DFT results

- orthorhombic lutetium actinium chloride LuAcCl6 [#51]: r2SCAN+rVV10 net magnetic moment 0.00 μB per atom
- trigonal W3Se4Br4 [#156]: r2SCAN+rVV10 net magnetic moment 0.00 μB per atom
- trigonal cesium hexafluoroiridate(IV) [#164]: DFT-PBE net magnetic moment 0.00 μB per atom
- KPt2S3 [R-3m]: HSEsol net magnetic moment 0.00 μB per atom
- brookite (titanium dioxide): DFT-r2SCAN net magnetic moment 0.00 μB per atom
- monoclinic ClF·HF [#4]: r2SCAN+D4 net magnetic moment 0.00 μB per atom
- orthorhombic barium zinc oxysulfide [#63]: DFT-PBE net magnetic moment 0.00 μB per atom
- rhombohedral sodium zinc phosphide NaZnP [#160]: r2SCAN+rVV10 net magnetic moment 0.00 μB per atom
- cubic cesium silver strontium fluoride Cs4Ag3SrF12 [#204]: DFT-PBE net magnetic moment 0.05 μB per atom
- tetragonal calcium indium chloride CaIn4Cl6 [#128]: r2SCAN+rVV10 net magnetic moment 0.00 μB per atom
- hexagonal Ti2WB2C2 [#187]: r2SCAN+rVV10 net magnetic moment 0.00 μB per atom
- tetragonal Pt3Ga intermetallic [#127]: DFT-PBE net magnetic moment 0.00 μB per atom